monoclinic Mg2Ca2Sr2AsP3 (Cm, #8)
functional: r2SCAN
density: 3.101 g/cm³
mean distance to the nearest neighbour: 2.764 Å
lattice constant a: 16.79 Å
lattice constant b: 4.304 Å
lattice constant c: 6.994 Å
β of the conventional cell: 90.12 °

tetragonal AgRuCo (I4mm, #107)
functional: LDA
volume: 13.1 Å³/atom

SrPdO3 (P63mc)
functional: r2SCAN
hole mass (harmonic mean over directions): 2.409 m_e

tetragonal BiZnTa (I4/mmm, #139)
functional: r2SCAN+D3(BJ)+SOC
volume: 20.3 Å³/atom